{"compound": "La2GeSi2", "space_group": "C2/m", "method": "r2SCAN", "density of states at the Fermi energy [per eV per atom]": 0.43}